Simulation summary

Formula & Case & Functional & Remark & Solute binding energy at the most stable site relative to a substitutional site in bulk RuAl, negative if bound [eV] \\
\hline
P_Ru substitutional defect at the coincidence-site interface of RuAl(110) and cubic (3C) SiC(111) with Si termination & one solute atom per 1.64 nm², matched at 13:20 surface cells, rotated by 16.1°, SiC strained by 0.8% and -1.3% & DFT (PBEsol) & not checked against measurements; an idealized interface, with no sites tried inside the SiC & -0.90 \\
Si substituting for Ru at the Σ7 (321)[-111] symmetric tilt grain boundary in CsCl-type RuAl & one solute atom per 1.00 nm² & DFT (PBEsol) & not checked against measurements & -1.05 \\